First-principles data

According to PBE+D3(BJ), SnMoS$_{4}$ [Cm] (uniaxially strained by +1.6% along [010]) has a first-shell Mo bond distance (max.) of 2.460 Å and a mean strain normal to the load axis of -0.340 %.